## Nb2CN (P-6m2)
r2SCAN+rVV10 results
crystal density: 7.90 g/cm^3
atomization energy per atom: 7.34 eV per atom
N(E_F): 0.493 per eV per atom

## Zr3TcOs2 (P-3m1)
r²SCAN results
crystal density: 11.88 g/cm^3
decomposition energy (negative if stable): -4 meV per atom
atomization energy per atom: 7.19 eV per atom
N(E_F): 0.31 per eV per atom

## ZnNi(CN)4 (I-4m2)
r²SCAN results
crystal density: 2.17 g/cm^3
decomposition energy (negative if stable): 260 meV per atom
atomization energy per atom: 5.39 eV per atom

## YSnTe (P4/nmm)
r²SCAN results
crystal density: 6.55 g/cm^3
atomization energy per atom: 4.33 eV per atom
N(E_F): 0.442 per eV per atom

## Al3B4N (Cm)
r²SCAN results
crystal density: 3.00 g/cm^3
atomization energy per atom: 5.40 eV per atom
N(E_F): 0.09 per eV per atom

## Sr2LaNi (Cmcm)
r²SCAN results
crystal density: 4.03 g/cm^3
atomization energy per atom: 3.14 eV per atom

## ZnBeBr4 (I222)
r2SCAN+rVV10 results
crystal density: 3.87 g/cm^3
decomposition energy (negative if stable): 26 meV per atom
atomization energy per atom: 2.96 eV per atom

## Cd2Cl5(CN) (Cm)
r2SCAN+rVV10 results
crystal density: 2.84 g/cm^3
decomposition energy (negative if stable): 449 meV per atom
atomization energy per atom: 2.97 eV per atom